Simulation summary

Mn2Pd2PtCu2 (C2/m) by r²SCAN → average Bader volume per Mn atom 10.7 Å^3, average Bader volume per Pd atom 16.4 Å^3, average Bader volume per Pt atom 19.4 Å^3, average Bader volume per Cu atom 12.0 Å^3
rhombohedral CsCuCl<sub>2</sub> (R-3m) by r2SCAN+rVV10 → theoretical E<sub>g</sub>^dir 3.54 eV
triclinic CuNi<sub>2</sub>Ge<sub>4</sub>O<sub>12</sub> (P-1) by r2SCAN+U → hole effective mass along a direction 2° from [10−1] 9.7 m_e, hole effective mass along a direction 29° from [101] 21 m_e, hole effective mass at 11° from the normal to the ac plane 42 m_e
orthorhombic SrIrGaAl<sub>3</sub> (Pmma) by r²SCAN → orbital-resolved DOS at E<sub>F</sub> for Sr 4d (eV⁻¹ per Sr atom) 0.26, orbital-resolved DOS at E<sub>F</sub> for Ir 5d (eV⁻¹ per Ir atom) 0.24, orbital-resolved DOS at E<sub>F</sub> for Ga 4s (eV⁻¹ per Ga atom) 0.014, orbital-resolved DOS at E<sub>F</sub> for Ga 4p (eV⁻¹ per Ga atom) 0.28, orbital-resolved DOS at E<sub>F</sub> for Al 3p (eV⁻¹ per Al atom) 0.22
monoclinic Sc<sub>4</sub>Ru<sub>2</sub>Sn<sub>5</sub> (P2/m) by r²SCAN → DOS at the Fermi level (SOC included) 0.51 per eV per atom
orthorhombic Y<sub>3</sub>Ni<sub>2</sub>Zn<sub>9</sub> (Immm) by r²SCAN → maximum ρλ over the transport axes 23.1 ×10⁻¹⁶ Ω m²
tetragonal Pt<sub>5</sub>AlSi (P4/mmm) by r²SCAN → modulus of rigidity (G) 92.6 GPa, elastic modulus (E) 246 GPa, lateral contraction ratio ν 0.33, mass per unit volume 16.2 g/cm3, bulk modulus B 237 GPa, universal anisotropy index A^U 0.43
tetragonal LiAcOBr<sub>2</sub> (P4/nmm) by r²SCAN → electric field gradient V<sub>zz</sub> at O 0.46 ×10²¹ V/m², O-site field-gradient asymmetry parameter 0.00, unsigned quadrupole coupling constant (QCC) of O 0.283 MHz, highest O NQR frequency 0.085 MHz
rhombohedral CaSc<sub>3</sub>(BO<sub>3</sub>)<sub>4</sub> (R32) by r²SCAN → volume per atom 11.0 A^3/atom
tetragonal Pd<sub>4</sub>AuZn<sub>5</sub> (P4/mmm) by r²SCAN → DOS at the Fermi level (SOC included) 0.24 per eV per atom
C28H32Cl2MnN8O2 (P-1) by r2SCAN+rVV10 → electron effective mass 4.90 m_e
cubic MgNbFeIr (F-43m) by r²SCAN → magnetization M 0.00 μB/atom
Zr3Mn2Al (P4/mmm) by r²SCAN → electron occupation of the 4d subshell per zirconium atom 3.3, zirconium 4d band centre (filled states only, Fermi level at zero) -1.60 eV, electron occupation of the 3d subshell per manganese atom 5.6, manganese 3d band centre (filled states only, Fermi level at zero) -2.53 eV, electron occupation of the 3p subshell per aluminum atom 2.3, aluminum 3p band centre (filled states only, Fermi level at zero) -2.61 eV
cubic Cd<sub>4</sub>Be<sub>3</sub>Si<sub>3</sub>O<sub>12</sub>S (P-43n) by r2SCAN shifted to the HSE06 gap → long-wavelength refractive index 1.74, ε<sub>∞</sub> 3.04, index of refraction n for 589 nm light 1.77, Abbe no. 40, energy at which direct absorption first reaches 1 per micrometre 4.94 eV, theoretical onset energy in excess of the band gap E<sub>g</sub> 0.28 eV
tetragonal Ti<sub>2</sub>V<sub>2</sub>Ir (I4/mmm) by r²SCAN → bare conduction-electron plasma energy E<sub>p</sub> 3.29 eV, energy of the lowest-lying plasmon 11.82 eV, α<sub>s</sub> (opaque sample) 40 %, light transmittance τ<sub>v</sub> of a 10 nm layer 18 %, avg. Im ε<sub>inter</sub> for λ from 800 to 2500 nm 51
TiTa2NbB4 (Pmm2) by r²SCAN → second-order elastic constant C<sub>44</sub> 230 GPa, second-order elastic constant C<sub>55</sub> 207 GPa, second-order elastic constant C<sub>66</sub> 270 GPa
hexagonal Y<sub>3</sub>Mg<sub>3</sub>Pt<sub>2</sub>Cu (P-62m) by r²SCAN → modulus of rigidity (G) 26.6 GPa, elastic modulus (E) 72.0 GPa, lateral contraction ratio ν 0.35, mass per unit volume 6.91 g/cm3, bulk modulus B 81.3 GPa, universal anisotropy index A^U 0.44
tetragonal CrNi<sub>4</sub>Zn<sub>3</sub> (P4/mmm) by r²SCAN → electric field gradient V<sub>zz</sub> at Cr -0.92 ×10²¹ V/m², Cr-site field-gradient asymmetry parameter 0.00, unsigned quadrupole coupling constant (QCC) of Cr 3.35 MHz, highest Cr NQR frequency 1.67 MHz
tetragonal LaNiRuP<sub>2</sub> (I-4m2) by r²SCAN → second-order elastic constant C<sub>11</sub> 199 GPa, second-order elastic constant C<sub>12</sub> 73.8 GPa, second-order elastic constant C<sub>13</sub> 97.8 GPa, second-order elastic constant C<sub>33</sub> 137 GPa, second-order elastic constant C<sub>44</sub> 36.8 GPa, second-order elastic constant C<sub>66</sub> 63.8 GPa
tetragonal Sr<sub>2</sub>MnSnO<sub>6</sub> (P4/mmm) by r2SCAN+U → spacing between the uppermost valence band and the next one of like spin 0.00 eV
tetragonal LaRh<sub>2</sub>Ge<sub>2</sub> (I4/mmm) by r²SCAN → average Bader volume per La atom 21.2 Å^3, average Bader volume per Rh atom 18.8 Å^3, average Bader volume per Ge atom 17.3 Å^3
orthorhombic V<sub>5</sub>Mn<sub>6</sub>Si (Cmmm) by r²SCAN → compression modulus 103 GPa
monoclinic Nb<sub>2</sub>Pd<sub>4</sub>Au<sub>3</sub> (C2/m) by r²SCAN → volume per atom 16.1 A^3/atom
hexagonal Y<sub>4</sub>InN<sub>2</sub>S (P-6m2) by r²SCAN → absorption cross section per particle volume (C<sub>abs</sub>/V) for a small sphere immersed in water, 400 to 700 nm 26 μm²/μm³, absorption cross section per particle volume (C<sub>abs</sub>/V) for a small sphere immersed in water, 700 to 1350 nm 8.7 μm²/μm³
tetragonal Ti<sub>2</sub>RuSi<sub>2</sub> (P4/mbm) by r²SCAN (remark: metallic, and in good metals electrons carry most of the heat) → Pugh ratio (K/G) 1.72, longitudinal acoustic velocity 7.54 km s⁻¹, sound velocity v<sub>T</sub> (shear mode) 4.31 km s⁻¹, Debye-averaged speed of sound 4.79 km s⁻¹, Debye temperature θ<sub>D</sub> 585 K, κ<sub>min</sub> 1.5 W/m-K
tetragonal strontium hafnate (P4/mbm) by r²SCAN → ab-plane effective electron mass 0.67 m_e, electron effective mass along [001] 0.37 m_e
trigonal FeAlIrO<sub>6</sub> (P-31c) by r2SCAN+U → volume per atom 10.0 A^3/atom
tetragonal Sr<sub>2</sub>CuO<sub>4</sub> (I4/mmm) by r²SCAN → modulus of rigidity (G) 67.0 GPa, elastic modulus (E) 170 GPa, lateral contraction ratio ν 0.27, mass per unit volume 5.54 g/cm3, bulk modulus B 121 GPa, universal anisotropy index A^U 0.12
Li2TiS3 (C2/m) by r²SCAN → second-order elastic constant C<sub>11</sub> 119 GPa, second-order elastic constant C<sub>12</sub> 30.7 GPa, second-order elastic constant C<sub>13</sub> 23.1 GPa, second-order elastic constant C<sub>22</sub> 120 GPa, second-order elastic constant C<sub>23</sub> 23.9 GPa, second-order elastic constant C<sub>33</sub> 96.6 GPa
LaMg2InSn (Cmcm) by r²SCAN → mean Bader effective charge Q<sub>B</sub> of La 1.26 e, mean Bader effective charge Q<sub>B</sub> of Mg 1.14 e, mean Bader effective charge Q<sub>B</sub> of In -1.26 e, mean Bader effective charge Q<sub>B</sub> of Sn -2.27 e
Ru2CuZn (P4mm) by r²SCAN → average Bader volume per Ru atom 14.4 Å^3, average Bader volume per Cu atom 11.8 Å^3, average Bader volume per Zn atom 11.6 Å^3
hexagonal YIrBi (P-62m) by r²SCAN → electron occupation of the 4d subshell per yttrium atom 2.1, yttrium 4d band centre (filled states only, Fermi level at zero) -2.89 eV, electron occupation of the 5d subshell per iridium atom 8.2, iridium 5d band centre (filled states only, Fermi level at zero) -2.66 eV, electron occupation of the 6s subshell per bismuth atom 1.6, bismuth 6s band centre (filled states only, Fermi level at zero) -12.05 eV